Calculated properties

When cubic AlLa2Mg (space group No. 225) is calculated with hybrid DFT (HSE06) (remark: doubtful: it includes the strain energy of another functional's geometry), the formation enthalpy is -0.33 eV/atom.
When tetragonal FeNi3Pt4 (space group No. 139) is calculated with hybrid DFT (HSE06) (remark: doubtful: it includes the strain energy of another functional's geometry), the formation enthalpy is -0.43 eV/atom.
When monoclinic Al5GaIn2S4SeTe3 (space group No. 8) is calculated with TM (remark: doubtful: it includes the strain energy of another functional's geometry), the formation enthalpy is -0.50 eV/atom.
We ran SevenNet-0 (machine-learned potential) on orthorhombic Ag2Cu2Pd (space group No. 38) and found that its formation enthalpy is 0.00 eV/atom.
When orthorhombic Co3W (space group No. 59) is calculated with hybrid DFT (HSE06) (remark: doubtful: it includes the strain energy of another functional's geometry), the formation enthalpy is 0.28 eV/atom.
We ran DFT (r2SCAN) on orthorhombic AsAuKRb (space group No. 40) (remark: doubtful: it includes the strain energy of another functional's geometry) and found that its formation enthalpy is -0.61 eV/atom.
When monoclinic Cd2SSe3Te2Zn4 (space group No. 8) is calculated with MS0 (remark: doubtful: it includes the strain energy of another functional's geometry), the formation enthalpy is -0.58 eV/atom.
When hexagonal LaSc6Y (space group No. 187) is calculated with DFT (LDA) (remark: doubtful: it includes the strain energy of another functional's geometry), the formation enthalpy is 0.09 eV/atom.
We ran WC on rhombohedral Ge2Mg2Rh3 (space group No. 166) (remark: doubtful: it includes the strain energy of another functional's geometry) and found that its formation enthalpy is -0.54 eV/atom.
We ran DFT (PBEsol) on monoclinic AlIn2PSb2 (space group No. 6) and found that its formation enthalpy is -0.13 eV/atom.
When spinel NiRh2S4 is calculated with DFT (PBEsol), the formation enthalpy is -0.56 eV/atom.
We ran PET-OMAD-S (machine-learned potential) on tetragonal Hf2InZn (space group No. 123) and found that its formation enthalpy is -0.22 eV/atom.